Within r2SCAN, trigonal Ta2ScK3O8 in P-3m1, #164 is found to have an electron effective mass of 1.30 electron masses.
trigonal CoCdTeO6 in P-31c, #163 was studied in r²SCAN+U, where its calculated least direct gap equals 1.62 eV and its calculated band gap with spin-orbit coupling equals 1.55 eV.
Within r²SCAN+rVV10 shifted to the HSE06 gap, monoclinic tetrafluorobenzene in C2/c, #15 is found to have an onset of direct absorption at 1 per μm of 5.13 eV, a calculated onset above band gap of 0.29 eV, an onset of direct absorption at 10 per μm of 5.29 eV, a direct absorption at 589 nm of 0.00 per μm and an efficiency of an ideal solar cell 0.5 μm thick by direct absorption of 0.0 %.
Within r2SCAN, orthorhombic PtZr2Si in Amm2, #38 is found to have an electrons per atom (filled shells, Zr 4d) of 3.0, a band centre from the Fermi level (filled shells, Zr 4d) of -2.31 eV, an electrons per atom (filled shells, Pt 5d) of 8.8, a band centre from the Fermi level (filled shells, Pt 5d) of -4.28 eV, an electrons per atom (filled shells, Si 3p) of 3.1 and a band centre from the Fermi level (filled shells, Si 3p) of -3.21 eV.
Within r2SCAN, tetragonal Ga2CuTi3 in P4/mmm, #123 is found to have a magnetic moment of 0.0 μB per atom.
TlNiSO4 in P21/m was studied in r²SCAN+U, where its mean Bader basin volume (Tl) equals 32.2 Å³, its mean Bader basin volume (Ni) equals 11.5 Å³, its mean Bader basin volume (S) equals 3.5 Å³ and its mean Bader basin volume (O) equals 15.4 Å³.
orthorhombic NbCs3Se4 in Pnma, #62 was studied in r²SCAN+rVV10, where its calculated band gap equals 2.4 eV.
triclinic C17H13NO in P-1, #2 was studied in r²SCAN+rVV10, where its nearest neighbours (H–N) equals 1.04 Å, its nearest neighbours (C–H) equals 1.08 Å, its nearest neighbours (C–O) equals 1.25 Å, its nearest neighbours (C–N) equals 1.36 Å and its nearest neighbours (C–C) equals 1.37 Å.